First-principles data

compound; symmetry; system; method; remark; E_surf [J m⁻²]
Ca₂P (112̄0); R3̄m, no. 166; 10.4 Å film; PBEsol; doubtful: it includes the strain energy of another functional's geometry; 0.69
Ag₅Cl₃Br₂ (100); Immm, no. 71; 3.9 Å film; PBEsol; -; 0.16
In₂PAs (112̄0); R3m, no. 160; 4.3 Å film; LDA; doubtful: it includes the strain energy of another functional's geometry; 0.60
PdNiBiSb (112̄0); P3m1, no. 156; 8.3 Å film; PET-OMat-S (machine-learned potential); -; 0.70